Calculated properties

methylated a-SiO2 (SiOCH model) with 2.8 Si-CH3 and 1.4 OH per nm², methanesulfonic acid adsorbed, at a gas pressure of 10 Pa, in a 1.45 nm² simulation cell
functional: transition-state theory on optB88-vdW//r²SCAN+rVV10
remark: not checked against measurements; one patch of a glass that a learned potential made; the slab may have a lower form
log₁₀ of the equilibrium fractional surface coverage of the undissociated molecule at 250 °C, reactions excluded: -3.7